DFT results

We ran hybrid DFT (HSE06) on the oxygen vacancy with an added sulfur atom near the interface of orthorhombic Hf$_{0.5}$Zr$_{0.5}$O$_2$(100) deposited on amorphous SiO$_2$ (0.3 Å into the orthorhombic Hf0.5Zr0.5O2 from interface 1) (remark: one site in one model; a metastable level; this method missed its lab check) and found that its position of the +2/+1 level above the valence-band top of orthorhombic Hf$_{0.5}$Zr$_{0.5}$O$_2$ is 2.97 eV and its position of the +1/0 level above the valence-band top of orthorhombic Hf$_{0.5}$Zr$_{0.5}$O$_2$ is 2.17 eV. We ran hybrid DFT (HSE06) on hydrogen at an interstitial site near the junction of orthorhombic-phase Hf$_{0.5}$Zr$_{0.5}$O$_2$(100) and amorphous Al$_2$O$_3$ (0.1 Å into the amorphous Al2O3 from interface 1, bonded to 1 O at charge +1, bonded to 2 Al at charge -1) (remark: one site in one model; a metastable level; the H stays a proton, with its electrons on the stack's own atoms; its depth differs with its charge; this method missed its lab check) and found that its position of the 0/-1 level above the valence-band top of orthorhombic Hf$_{0.5}$Zr$_{0.5}$O$_2$ is 2.99 eV, its thermodynamic (0/-1) charge-state transition level below the CB minimum of orthorhombic-phase Hf$_{0.5}$Zr$_{0.5}$O$_2$ is 2.58 eV, its 0/-1 CTL referenced to the VBM of amorphous Al$_2$O$_3$ is 2.65 eV and its trap level (0/-1) below E$_C$ of a-Al$_2$O$_3$ is 2.79 eV.